Calculated properties

Q: What does DD-PBE0 on HSE06 geometries give for the Ge–Ca complex (Ge_Ga–Ca_Ga) in gallium mononitride (charge +1, spin 1/2, about C1 symmetry, nucleus: Ga with 4 N at 1.92 to 1.98 Å, 1.98 Å from the atom with the most spin) (remark: the isotropic part lacks core polarization)?
A: The isotropic ⁶⁹Ga hyperfine coupling a is -79.9 MHz and the axial ⁶⁹Ga hyperfine coupling b (A∥ = a + 2b) is -1.98 MHz.